Q: What does DFT-r2SCAN give for the Mössbauer hyperfine parameters of 119Sn in Ca<sub>4</sub>PtSn<sub>3</sub> (Pmm2)?
A: The mean isomer shift δ with respect to CaSnO<sub>3</sub> or SnO<sub>2</sub> is 1.93 mm/s.